Calculated properties

r²SCAN+U run on Li2NiO3 in C2/m, no. 12 finished: formation energy = -1.60 eV/atom
r2SCAN run on Sr3LaV3O12 in Cm, no. 8 finished: formation energy = -3.14 eV/atom
r2SCAN run on LaCo2P2 in P4/nmm, no. 129 finished: formation energy = -0.94 eV/atom
r2SCAN run on Sr8Zn2In in C2/m finished: formation energy = -0.12 eV/atom
r²SCAN+rVV10 run on CsNaAsCl6 in P312 finished: formation energy = -1.37 eV/atom
r2SCAN run on Y2Fe4Co13 in R3m, no. 160 finished: formation energy = -0.09 eV/atom
r2SCAN run on K2Tl(HF2)F4 in P-1 finished: formation energy = -2.37 eV/atom
r2SCAN run on CrPdPt4 in Pmmm finished: formation energy = -0.20 eV/atom